PbTiS₂ (R3̄m) (double counting: fixed, kelvin: 600) was studied in PBEsol+DMFT at 600 K with a fixed double counting, where its relative DMFT spectral weight of the magnetic ions at the poorer gap edge (taken as 0 for no gap or a gap set by a wide band) equals 0.0 %.
L21 Ru₂MnSi (double counting: fixed, kelvin: 600) was studied in PBEsol+DMFT at 600 K with a fixed double counting, where its relative DMFT spectral weight of the magnetic ions at the poorer gap edge (taken as 0 for no gap or a gap set by a wide band) equals 0.0 %.
Within PBEsol+DMFT at 600 K with a fixed double counting, L12 FeNi₃ (Pm3̄m) (double counting: fixed, kelvin: 600) is found to have a relative DMFT spectral weight of the magnetic ions at the poorer gap edge (taken as 0 for no gap or a gap set by a wide band) of 0.0 %.
Within PBEsol+DMFT at 600 K with a fixed double counting, NaMnZnGe₂ (P4/nmm) (double counting: fixed, kelvin: 600) is found to have a relative DMFT spectral weight of the magnetic ions at the poorer gap edge (taken as 0 for no gap or a gap set by a wide band) of 0.0 %.
Within PBEsol+DMFT at 600 K, Ba2RhO4 (I4/mmm) (double counting: following, kelvin: 600) is found to have a relative DMFT spectral weight of the magnetic ions at the poorer gap edge (taken as 0 for no gap or a gap set by a wide band) of 0.0 %.
Within PBEsol+DMFT at 600 K, CrSeI (Pmmn) (double counting: following, kelvin: 600) is found to have a relative DMFT spectral weight of the magnetic ions at the poorer gap edge (taken as 0 for no gap or a gap set by a wide band) of 45 %.